Simulation summary

## amorphous Al2O3 with 7.2 OH per nm², surface Al atom (bonded to 5 O, and to O of the adsorbate; 2.0 Å below the adsorbate-free surface's top heavy atom) beside intact adsorbed butanal, coverage 0.90 per nm²
r2SCAN ΔSCF on r2SCAN+rVV10 geometries results
remark: one small patch, and a learned potential made the glass; the surface is metastable, as it has a lower form; its calibration, in a metal, may not carry over
core-level Al 2p3/2 binding energy (from the vacuum level of the adsorbate-free surface, calibrated to one measured line): 79.84 eV

## bare RuAl(110), surface Al atom (bonded to 6 Ru and 4 Al, and to C of the adsorbate; level with the adsorbate-free surface's top heavy atom) beside reacted GaMe3 (split into CH3Ga (on Ru), CH3 (on Ru) and CH3 (on Al and Ru)), coverage 1.00 per nm²
PBEsol ΔSCF on r2SCAN+rVV10 geometries results
remark: its lab check passed, but had no case like this; its calibration, in a metal, may not carry over; other products may be lower
core-level Al 2p3/2 binding energy (from the Fermi level, calibrated to one measured line): 72.22 eV